DFT results

- Bi12GeO20 (space group I23), V on Ge's site, in the growth that favours it most: r2SCAN with HSE06 band edges (remark: further charges may be stable) E_f(q = 0, EF = E_VBM) 0.18 eV
- monoclinic tin niobate (space group C2/c, #15), substitutional Cl impurity at the O site, site 8f at 0.07 0.08 0.59, in the growth that favours it most: r2SCAN with HSE06 band edges (remark: further charges may be stable) E_f(q = +1, EF = E_VBM) -0.15 eV, E_f(q = 0, EF = E_VBM) 1.99 eV
- trigonal ordered Mg0.125Cd0.875O (space group P3m1, #156), substitutional Cl impurity at the O site, site 1b at 1/3 2/3 0.89, in the growth that favours it most: r2SCAN with HSE06 band edges (remark: further charges may be stable; Its formation energy is below zero at every Fermi level, so either the crystal takes up this defect in bulk, or a competing phase that would limit it isn't listed) E_f(q = 0, EF = E_VBM) -0.39 eV
- rutile SnO2 (space group P42/mnm), interstitial Cu, in the growth that favours it most: r2SCAN with HSE06 band edges E_f(q = +1, EF = E_VBM) -0.10 eV
- monoclinic LaV3O9 (space group P21/m, #11), substitutional Si impurity at the vanadium site, site 2e at 0.74 0.25 0.35, in the growth that favours it most: r2SCAN with HSE06 band edges E_f(q = +2, EF = E_VBM) 1.56 eV, E_f(q = 0, EF = E_VBM) 2.56 eV, E_f(q = -1, EF = E_VBM) 3.96 eV
- orthorhombic Ba3Ti2O7 (space group Fmm2, #42), substitutional Al impurity at the Ti site, in the growth that favours it most: r2SCAN with HSE06 band edges E_f(q = 0, EF = E_VBM) 1.51 eV
- orthorhombic magnesium selenite (space group Pnma, #62), substitutional Cu impurity at the Mg site, in the growth that favours it most: r2SCAN with HSE06 band edges E_f(q = +1, EF = E_VBM) -0.14 eV, E_f(q = 0, EF = E_VBM) 0.48 eV
- B-Ta2O5 (space group C2/c), Nb on Ta's site, in the growth that favours it most: r2SCAN with HSE06 band edges (remark: further charges may be stable) E_f(q = 0, EF = E_VBM) 0.11 eV, E_f(q = -1, EF = E_VBM) 4.41 eV, E_f(q = -2, EF = E_VBM) 9.24 eV
- monoclinic lanthanum zirconate (space group C2/m, #12), substitutional Dy impurity at the La site, in the growth that favours it most: r2SCAN with HSE06 band edges E_f(q = 0, EF = E_VBM) 0.33 eV
- rhombohedral ordered GeTe0.875Se0.125 (space group R3m, #160), substitutional As impurity at the Ge site, site 3a at 0 0 0.5, in the growth that favours it most: r2SCAN+rVV10 with HSE06 band edges E_f(q = +1, EF = E_VBM) 0.29 eV
- orthorhombic lead uranate (space group Pbcm, #57), substitutional Nb impurity at the U site, in the growth that favours it most: r2SCAN with HSE06 band edges E_f(q = -1, EF = E_VBM) 2.19 eV
- monoclinic Mg2TaN3 (space group C2/m, #12), Ta on the Mg site, site 2d at 0 0.5 0.5, in the growth that favours it most: r2SCAN with HSE06 band edges (remark: further charges may be stable) E_f(q = +1, EF = E_VBM) -0.98 eV, E_f(q = 0, EF = E_VBM) 1.15 eV
- trigonal Ba2(BO3)Br (space group P-3m1, #164), Br on the O site, in the growth that favours it most: r2SCAN with HSE06 band edges E_f(q = +1, EF = E_VBM) -0.76 eV
- alpha-lanthanum metaborate, substitutional Ge impurity at the B site, site 8f at 0.23 0.43 0.08, in the growth that favours it most: r2SCAN with HSE06 band edges E_f(q = +1, EF = E_VBM) -1.97 eV
- tetragonal aluminum tantalate (space group I41md, #109), vacancy on the Ta sublattice, in the growth that favours it most: r2SCAN with HSE06 band edges E_f(q = +3, EF = E_VBM) 6.88 eV
- monoclinic AgAuO2 (space group P21/c, #14), substitutional Cd impurity at the Ag site, in equilibrium with the phases into which the crystal would decompose: r2SCAN with HSE06 band edges (remark: further charges may be stable) E_f(q = +1, EF = E_VBM) 0.12 eV
- scheelite yttrium niobate, vacancy on the Nb sublattice, in the growth that favours it most: r2SCAN with HSE06 band edges E_f(q = +2, EF = E_VBM) 2.33 eV, E_f(q = +1, EF = E_VBM) 3.89 eV, E_f(q = 0, EF = E_VBM) 5.77 eV, E_f(q = -1, EF = E_VBM) 7.84 eV, E_f(q = -2, EF = E_VBM) 10.17 eV
- 2H-MoTe2 (space group P63/mmc), I on Te's site, in the growth that favours it most: r2SCAN+rVV10 with HSE06 band edges E_f(q = -1, EF = E_VBM) 3.13 eV
- stibioclaudetite (SbAsO3) (space group P21/c, #14), substitutional Sn impurity at the Sb site, in the growth that favours it most: r2SCAN+rVV10 with HSE06 band edges E_f(q = +1, EF = E_VBM) 0.71 eV
- schafarzikite-type zinc antimonite, Sb on the Zn site, in the growth that favours it most: r2SCAN with HSE06 band edges E_f(q = +1, EF = E_VBM) -0.37 eV
- orthorhombic Zn2VN3 (space group Cmc21, #36), N self-interstitial, in equilibrium with the phases into which the crystal would decompose: r2SCAN with HSE06 band edges E_f(q = +3, EF = E_VBM) 1.33 eV, E_f(q = +2, EF = E_VBM) 1.02 eV
- La4Si2O7S3 (space group I41/amd), V on La's site, site 16h at 0 0.01 0.34, in the growth that favours it most: r2SCAN with HSE06 band edges (remark: further charges may be stable) E_f(q = +2, EF = E_VBM) 1.02 eV, E_f(q = +1, EF = E_VBM) 1.11 eV
- monoclinic strontium orthogermanate (space group P21/c, #14), substitutional N impurity at the O site, site 4e at 0.28 0.52 0.06, in the growth that favours it most: r2SCAN with HSE06 band edges E_f(q = +1, EF = E_VBM) 0.20 eV
- NdBi2O4Br (space group P4/mmm), Sn on Bi's site, in the growth that favours it most: r2SCAN with HSE06 band edges E_f(q = +1, EF = E_VBM) 0.21 eV